First-principles data

At the r2SCAN+rVV10 level, AuInTe2 in P-4m2, tetragonal shows a density of 7.18 g/cm³, an energy above competing phases of 46 meV/atom, a cohesive energy of 3.10 eV/atom and a states at Fermi level of 0.01 per eV per atom. According to DFT (r2SCAN), La2O10Rb2Ti3 in P21/c, monoclinic has a density of 5.38 g/cm³, an energy above competing phases of -28 meV/atom and a cohesive energy of 6.36 eV/atom. In experiments on GaS (P63/mmc), the density is 3.86 g/cm³ (298 K). According to optB86b-vdW, 2H-GaS has a density of 3.86 g/cm³ and an energy above competing phases of -89 meV/atom. At the r2SCAN+D4 level, BrNbTe in C2/m, monoclinic shows a density of 6.20 g/cm³, an energy above competing phases of 7 meV/atom and a states at Fermi level of 0.16 per eV per atom. According to DFT (r2SCAN), ScCo2Al in Fm-3m has a density of 5.99 g/cm³, an energy above competing phases of 4 meV/atom, a cohesive energy of 4.69 eV/atom and a states at Fermi level of 0.30 per eV per atom. At the DFT (r2SCAN) level, Ti2FeCo3Sn2 in Pn-3m shows a density of 8.42 g/cm³, an energy above competing phases of 42 meV/atom, a cohesive energy of 4.63 eV/atom and a states at Fermi level of 0.25 per eV per atom. According to r2SCAN+rVV10, As11Nd11Se10 in C2/m, monoclinic has a density of 6.78 g/cm³, an energy above competing phases of 24 meV/atom and a states at Fermi level of 0.05 per eV per atom. At the DFT (r2SCAN) level, Mg24Pt16Zn9 in R3m, rhombohedral shows a density of 8.55 g/cm³, an energy above competing phases of 26 meV/atom, a cohesive energy of 3.64 eV/atom and a states at Fermi level of 0.30 per eV per atom. At the DFT (r2SCAN) level, CGa3N3Si in Pm, monoclinic shows a density of 5.48 g/cm³, an energy above competing phases of 52 meV/atom and a cohesive energy of 4.99 eV/atom. At the DFT (r2SCAN) level, ordered WSe1.5S0.5 in Cmce, orthorhombic shows a density of 8.34 g/cm³, an energy above competing phases of 0 meV/atom and a cohesive energy of 5.10 eV/atom. At the DFT (PBEsol) level, B3CsH in I4/mmm, tetragonal shows a density of 3.71 g/cm³ and an energy above competing phases of -65 meV/atom. According to DFT (r2SCAN), AgRbSTe2Zr in P21/m, monoclinic has a density of 5.33 g/cm³, an energy above competing phases of -11 meV/atom and a cohesive energy of 3.95 eV/atom. Experiment gives CoFe (Pm-3m) a density of 8.2 g/cm³ (wairauite). According to BEEF-vdW, CsCl-type CoFe has a density of 8.11 g/cm³, an energy above competing phases of -10 meV/atom and a states at Fermi level of 0.64 per eV per atom. At the r2SCAN+U level, Ba2Bi2O5 in P3121 shows a density of 7.67 g/cm³. According to r2SCAN+rVV10, Br2Cd3Te2 in P42/nmc, tetragonal has a density of 5.47 g/cm³, an energy above competing phases of 41 meV/atom and a cohesive energy of 2.39 eV/atom. At the DFT (r2SCAN) level, Zr2CoAs2 in P-3m1 shows a density of 7.43 g/cm³, a cohesive energy of 5.41 eV/atom and a states at Fermi level of 0.081 per eV per atom. At the DFT (r2SCAN) level, PrRhS3 in R-3 shows a density of 5.12 g/cm³ and an energy above competing phases of 233 meV/atom. According to hybrid DFT (HSE06), Bi6O13Sr4 in Amm2, orthorhombic (no spin) has a density of 7.20 g/cm³. According to r2SCAN+rVV10, B8C8Nd7S3SeTe in P1, triclinic has a density of 6.01 g/cm³, an energy above competing phases of 8 meV/atom and a states at Fermi level of 0.15 per eV per atom. According to DFT (r2SCAN), Au6Hf11N6 in Cmcm, orthorhombic has a density of 15.37 g/cm³, an energy above competing phases of 37 meV/atom, a cohesive energy of 6.45 eV/atom and a states at Fermi level of 0.37 per eV per atom. According to r2SCAN+D4, As2Ge4Te in R-3m, rhombohedral has a density of 6.28 g/cm³, an energy above competing phases of 186 meV/atom and a states at Fermi level of 0.22 per eV per atom. According to r2SCAN+D4, S3Se11V6W in R3, rhombohedral has a density of 5.71 g/cm³. According to r2SCAN+rVV10, B2S4W in P-6, hexagonal has a density of 4.89 g/cm³, an energy above competing phases of 30 meV/atom and a cohesive energy of 5.40 eV/atom. At the DFT (r2SCAN) level, Ti3Os4Si in Im-3m shows a density of 13.77 g/cm³, an energy above competing phases of 11 meV/atom, a cohesive energy of 7.14 eV/atom and a states at Fermi level of 0.07 per eV per atom.